Calculations on GaCa2GeAs (P21/m) with PBEsol yield a V/N of 25 Å^3/atom.
With PBEsol, we obtain for CuNi2Co2 (P-3m1) a V/N of 11 Å^3/atom.
With MACE-MPA-0 (machine-learned potential), we obtain for ordered CdSe0.5Te0.5 (Pmc21) a V/N of 33 Å^3/atom.
Calculations on Zn2CaRb2Se2S2 (Cm) with PBEsol yield a V/N of 26 Å^3/atom.
Calculations on Pt3Ag2 (P-3m1) with r2SCAN yield a V/N of 16 Å^3/atom.
With LDA, we obtain for Au8TaZr (Cmmm) a V/N of 17 Å^3/atom.
With r2SCAN, we obtain for ZnTi4GeC2 (P-6m2) a V/N of 13 Å^3/atom.
Calculations on Y3Au2Ge4 (C2/m) with PBEsol yield a V/N of 21 Å^3/atom.
Calculations on PdV2 (P4/nmm) with r2SCAN yield a V/N of 14 Å^3/atom.
Calculations on MgLa2 (Fmmm) with PBEsol yield a V/N of 31 Å^3/atom.
With PBEsol, we obtain for Ru6Ti5As (Immm) a V/N of 14 Å^3/atom.
With PET-OMat-S (machine-learned potential), we obtain for LaIr2Al3 (Cmcm) a V/N of 19 Å^3/atom.
With r2SCAN, we obtain for InGa4BP6 (Cm) a V/N of 20 Å^3/atom.
Calculations on TaInBaO5 (C2/c) with r2SCAN+D3(BJ)-ATM yield a V/N of 16 Å^3/atom.
Calculations on Zr5Ti3Au2Ag2 (Imm2) with PBEsol yield a V/N of 19 Å^3/atom.
Calculations on K2CsI3 (I4/mmm) with HSEsol yield a V/N of 48 Å^3/atom.